Simulation summary

ordered Zr0.5Ti0.5O2 in Pmn2_1, No. 31, (100) surface, 7.8 Å thick film / HSE06 hybrid DFT / conduction band minimum below the vacuum level 2.9 eV
P-AuBr, sheet, 3 layers thick / rev-vdW-DF2 / conduction band minimum below the vacuum level 4.0 eV
ordered Si0.5Sn0.5 in P6_3mc, No. 186, (11-20) surface, H-terminated 4.2 Å slab / HSE06@PBE / conduction band minimum below the vacuum level 2.5 eV
BiS3Sb in Cm, No. 8, sheet, 2 layers thick / PBE+D3(BJ) (remark: doubtful) / conduction band minimum below the vacuum level 5.3 eV
MgCd2Te3 in Imm2, (010) surface, 20.6 Å film / PBE+D3 / conduction band minimum below the vacuum level 3.9 eV
β-HgS, (110) surface, 16.6 Å thick film / HSE06 hybrid DFT / conduction band minimum below the vacuum level 5.0 eV
AlGaInSb3 in Imm2, No. 44, (100) surface, 4.4 Å thick film / GGA-PBEsol / conduction band minimum below the vacuum level 3.9 eV
InSbSe3 in R3m, sheet, 1 layer / HSE06@PBE (remark: doubtful) / conduction band minimum below the vacuum level 4.4 eV
PtS2Se2Zr in Pm, No. 6, sheet, layer number N = 1 / DFT-LDA (remark: doubtful) / conduction band minimum below the vacuum level 5.5 eV
CdPbSSe in R3m, No. 160, (11-20) surface, 4.0 Å thick film / DFT-LDA / conduction band minimum below the vacuum level 3.7 eV
Cu2O3Sr in Pmmn, No. 59, (100) surface, 4.0 Å thick film / r2SCAN+D4 / conduction band minimum below the vacuum level 4.4 eV
N2OSiTi in Cc, No. 9, (010) surface, 5.8 Å thick film / HSEsol / conduction band minimum below the vacuum level 2.9 eV
HfSSe in P2/m, No. 10, sheet, 2 layers thick / optB88-vdW / conduction band minimum below the vacuum level 5.4 eV
ordered Mg0.5Zn0.5Cl2 in P2/m, No. 10, sheet, layer number N = 1 / RPBE+D3 / conduction band minimum below the vacuum level 3.1 eV
α-CdO4S in Pmn2_1, No. 31, (100) surface, 9.8 Å thick film / r2SCANh+D4 / conduction band minimum below the vacuum level 4.0 eV
HPSr2 in P3m1, No. 156, (11-20) surface, 8.8 Å thick film / HSE06 hybrid DFT / conduction band minimum below the vacuum level 1.7 eV